Compound, Space group, System, Functional, Result
NbPt7, Fm-3m, -, MACE-MPA-0 (machine-learned potential), formation energy per atom -0.3 eV per atom
Ba2MnNiAs2N, P1, spins 120° spiral, optB86b-vdW, net magnetic moment μ 0.0 μB/atom